Computed values

cubic CdPdRhSc (space group F-43m), cell parameters taken from ScRhNiCd
functional: r2SCAN
density of states within about 0.2 eV of the Fermi energy: 0.509 states/eV per atom
mean carrier speed at the Fermi energy: 4.001 10⁵ m/s

orthorhombic ReW2 (space group Cmmm)
functional: r2SCAN
density of states within about 0.2 eV of the Fermi energy: 0.675 states/eV per atom

MoP2 (space group Cmc21), +2% biaxial strain in the (100) plane
functional: HSE06
density of states within about 0.2 eV of the Fermi energy: 0.104 states/eV per atom
strain energy: 15.26 meV per atom
avg. in-plane stress (+ = tension): 8.341 GPa

tetragonal AlGa2ZnBa (space group I-4m2)
functional: HSE06
density of states within about 0.2 eV of the Fermi energy: 0.275 states/eV per atom
G_VRH: 42.50 GPa
Young's modulus E in the Hill approximation: 100.7 GPa
C11: 104.5 GPa
C12: 19.23 GPa
C13: 35.23 GPa

hexagonal SnTaSe2 (space group P-6m2), -2.25% uniaxial deformation along [1-100], cell otherwise fixed
functional: r2SCAN+SOC
density of states within about 0.2 eV of the Fermi energy: 0.374 states/eV per atom
mean carrier speed at the Fermi energy: 5.391 10⁵ m/s

orthorhombic Cu4AgLi5 (space group Cmmm)
functional: HSE12
density of states within about 0.2 eV of the Fermi energy: 0.254 states/eV per atom

tetragonal Au2Sr2GeSi (space group P4mm)
functional: optB86b-vdW
density of states within about 0.2 eV of the Fermi energy: 0.592 states/eV per atom

cubic ZnIrSc2 (space group Fm-3m)
functional: r2SCAN
density of states within about 0.2 eV of the Fermi energy: 0.507 states/eV per atom
mean carrier speed at the Fermi energy: 5.456 10⁵ m/s
isotropically averaged Drude plasma energy: 4.874 eV
ρ × λ (directional average): 11.64 10⁻¹⁶ Ω m²

monoclinic AgAu4Hf (space group C2/m)
functional: LDA (VWN)
remark: doubtful: the cell's symmetry or starting geometry may have kept it from a lower structure
density of states within about 0.2 eV of the Fermi energy: 0.513 states/eV per atom

Ag2CuIn (space group P4/mmm)
functional: LDA
density of states within about 0.2 eV of the Fermi energy: 0.280 states/eV per atom
mean carrier speed at the Fermi energy: 11.71 10⁵ m/s

tetragonal ordered Mg0.25Cd0.25Zn0.5 (space group I-4m2)
functional: HSE06
density of states within about 0.2 eV of the Fermi energy: 0.276 states/eV per atom
mean carrier speed at the Fermi energy: 13.44 10⁵ m/s

BaGaSiF (space group P4/nmm), on the lattice of BaAlSiF
functional: r2SCAN
remark: doubtful
density of states within about 0.2 eV of the Fermi energy: 0.097 states/eV per atom

rhombohedral Al3PdZr2 (space group R-3m)
functional: PBEsol
density of states within about 0.2 eV of the Fermi energy: 1.016 states/eV per atom
G_VRH: 76.97 GPa
Young's modulus E in the Hill approximation: 193.9 GPa
C11: 242.2 GPa
C12: 68.29 GPa
C13: 86.42 GPa

orthorhombic CoIrW2 (space group Pmmm)
functional: LDA
density of states within about 0.2 eV of the Fermi energy: 0.566 states/eV per atom
mean carrier speed at the Fermi energy: 4.768 10⁵ m/s

Cr2AlB (space group P63/mmc), +1.6% uniaxial strain along [11-20], other dimensions held
functional: optB86b-vdW
density of states within about 0.2 eV of the Fermi energy: 0.890 states/eV per atom

BiInSb2Te6 (space group Imm2)
functional: SG4
remark: doubtful
density of states within about 0.2 eV of the Fermi energy: 0.462 states/eV per atom

cubic CuAg (space group Pm-3m), cell parameters taken from PdCu
functional: PBEsol
density of states within about 0.2 eV of the Fermi energy: 0.269 states/eV per atom
mean carrier speed at the Fermi energy: 13.02 10⁵ m/s
isotropically averaged Drude plasma energy: 9.399 eV
ρ × λ (directional average): 7.015 10⁻¹⁶ Ω m²

orthorhombic AlAg2Na2 (space group Immm)
functional: PBEsol
density of states within about 0.2 eV of the Fermi energy: 0.408 states/eV per atom
G_VRH: 13.17 GPa
Young's modulus E in the Hill approximation: 35.00 GPa
Poisson's ratio (Voigt–Reuss–Hill average): 0.329
longitudinal acoustic velocity (polycrystalline average): 3.492 km/s
polycrystalline transverse sound velocity: 1.763 km/s

orthorhombic ordered W0.5Mo0.5Al (space group Cmmm)
functional: LDA
density of states within about 0.2 eV of the Fermi energy: 0.597 states/eV per atom
mean carrier speed at the Fermi energy: 6.709 10⁵ m/s

Pd7Tl (space group I4/mmm)
functional: r2SCAN+SOC
density of states within about 0.2 eV of the Fermi energy: 1.251 states/eV per atom

rhombohedral BiSbAs2 (space group R3m), uniaxial strain ε = +1% along [1-100]
functional: rVV10
density of states within about 0.2 eV of the Fermi energy: 0.174 states/eV per atom
mean carrier speed at the Fermi energy: 4.794 10⁵ m/s
strain energy: 0.532 meV per atom
stress along the uniaxial loading direction (positive for tension): 0.577 GPa

rhombohedral Au4CaP2 (space group R-3m)
functional: HSE06
density of states within about 0.2 eV of the Fermi energy: 0.111 states/eV per atom

orthorhombic GaFe5 (space group Cmmm), under biaxial strain of +1.6% in the (001) plane
functional: r2SCAN+rVV10
density of states within about 0.2 eV of the Fermi energy: 0.557 states/eV per atom
degree of spin polarisation around EF: -36.23 %
maximum local spin moment: 2.825 μ_B

orthorhombic Al2GaCuIr2Ti3 (space group Amm2)
functional: HSE06
density of states within about 0.2 eV of the Fermi energy: 0.255 states/eV per atom

tetragonal AuAg2Hf (space group I4/mmm)
functional: HSE06
density of states within about 0.2 eV of the Fermi energy: 0.426 states/eV per atom
mean carrier speed at the Fermi energy: 5.586 10⁵ m/s

ScRh3 (space group P63/mmc)
functional: r2SCAN+rVV10
density of states within about 0.2 eV of the Fermi energy: 0.690 states/eV per atom

orthorhombic PdB (space group Cmcm)
functional: HISS
density of states within about 0.2 eV of the Fermi energy: 0.243 states/eV per atom
mean carrier speed at the Fermi energy: 7.954 10⁵ m/s

tetragonal AlNiRuNb (space group I-4m2), 4 GPa
functional: HSE06
density of states within about 0.2 eV of the Fermi energy: 0.107 states/eV per atom

rhombohedral Ga4HgP4Te (space group R3m), under biaxial strain of -1.2% in the (0001) plane
functional: r2SCAN+rVV10
density of states within about 0.2 eV of the Fermi energy: 0.071 states/eV per atom
strain energy: 3.312 meV per atom
avg. in-plane stress (+ = tension): -1.944 GPa

rhombohedral Ge4C (space group R3m)
functional: AM05
density of states within about 0.2 eV of the Fermi energy: 0.123 states/eV per atom

Zr2SnN (space group R3m)
functional: HSE06
density of states within about 0.2 eV of the Fermi energy: 0.310 states/eV per atom
mean carrier speed at the Fermi energy: 7.593 10⁵ m/s

trigonal WVTi (space group P3m1)
functional: TM
density of states within about 0.2 eV of the Fermi energy: 1.238 states/eV per atom
mean carrier speed at the Fermi energy: 2.792 10⁵ m/s